Computed values

We ran r²SCAN on a •N≡Si2Ga dangling bond with an added H, near the interface of Si$_3$N$_4$ on polar-face GaN (interface 1, GaN (0001) (Ga face)/amorphous Si$_3$N$_4$, d = 1.3 Å into the Si$_3$N$_4$) (remark: one site in one model; a lower structure may be missing; a form with H as a separate proton is probably lower; not checked against measurements) and found that its energy gained by binding H, relative to interstitial H 1.8 Å into a-Si$_3$N$_4$, for E$_F$ at the GaN valence-band edge is -1.07 eV.